Simulation summary

Task: estimate the rev-vdW-DF2 result for the (1 0 3) surface plane of moly disilicide (MoSi2) [I4/mmm] (axes: 3.2 × 3.2 × 7.9 Å) (remark: not checked against measurements).
Answer: work function 4.77 eV
In the lab, MoSi2 (I4/mmm) shows a work function of 4.73 eV.